Simulation summary

optB88-vdW//rev-vdW-DF2 gives an EtCp adlayer on Al/Co-terminated CoAl(110) (1.6 nm² cell) (remark: not checked against measurements; lies above a mixture of thinner and denser layers in rev-vdW-DF2) an adlayer formation energy per adsorbate at 3.1/nm², with gaseous CH4 and H2 as reference states of 6.03 eV.